compound & system & functional & remark & mean bond length of Al [Å] \\
\hline
Al/Nb co-doped tetragonal HfO$_{2}$ (P42/nmc) with 6.25% Al and 6.25% Nb on the cation sites & clamped to the polar phase's (001) plane at -2% biaxial strain, in its own lowest orientation, one quasi-random Hf28Al2Nb2O64 cell & r2SCAN+rVV10 & the tetragonal cell is distorted, and is tetragonal only on average & 1.807 \\